Calculated properties

[HSE] a regular Si-Si bond with added H near the interface of SiO2 on Si0.5Ge0.5(001) strained to Si, 1.6 Å into the Si0.5Ge0.5 from interface 1 (remark: one site in one model; its depth differs with its charge; this method missed its lab check): +1/-1 trap level above the Si₀.₅Ge₀.₅ valence band edge = 0.35 eV